Calculated properties

| formula | symmetry | system | functional | remark | result |
|---|---|---|---|---|---|
| hexagonal Y2ZnAl3 intermetallic | P6_3/mmc | - | hybrid DFT (HSE06) | - | volume per atom 20.1 Å³/atom |
| orthorhombic barium tin telluride BaSn3Te4 | Cmmm | - | PET-MAD-S 1.6 (machine-learned potential) | - | modulus of rigidity (Hill average) 19.68 GPa; modulus of elasticity (Hill average) 50.15 GPa; Poisson's ratio (Hill) 0.274; polycrystalline longitudinal elastic wave velocity vl 3.283 km s⁻¹; S-wave velocity of the polycrystalline material 1.831 km s⁻¹; Debye temperature from elastic constants 184.7 K |
| monoclinic bismuth aluminum sulfide BiAlS3 | P2_1/m | - | r²SCAN-L | - | calculated band-gap energy 1.69 eV |
| Pt2AgGa2 | P-3m1 | - | LAK | - | density of states within about 0.2 eV of the Fermi energy 0.320 states/eV per atom |
| trigonal cesium strontium indium chloride CsSrInCl6 | P312 | - | r²SCAN+D3(BJ) | without LO-TO splitting | highest-frequency Γ mode without LO–TO splitting 265 cm^-1 |
| CaLa2Te3 | P-3m1 | - | PET-OMat-S (machine-learned potential) | - | bulk modulus B 46 GPa |
| orthorhombic Al2PSb | Pmc2_1 | +2.4% uniaxial strain along [001] | r²SCAN+D3(BJ)-ATM | - | elastic strain energy 5.980 meV atom⁻¹; uniaxial stress (tension positive) 3.268 GPa |
| KCuC2 | P4/mmm | - | DFT (r2SCAN) | - | lowest q = 0 optical phonon frequency ν_opt (minus sign if imaginary) 64.20 cm^-1 |
| monoclinic TlCl2Br | Cm | at 1.5 GPa | rVV10 | - | volume per atom 27.8 Å³/atom |
| tetragonal BiTeO | I4/mmm | - | hybrid DFT (HSE06) | - | volume per atom 23.5 Å³/atom |
| rhombohedral CuSiAsO | R3m | - | hybrid DFT (HSE06) | - | formation enthalpy -0.71 eV per atom |
| tetragonal potassium magnesium tin sulfide K2MgSnS4 | I-42m | on the lattice of K2MgGeS4 | DFT-PBEsol | without LO-TO splitting | highest-frequency Γ mode without LO–TO splitting 380 cm^-1 |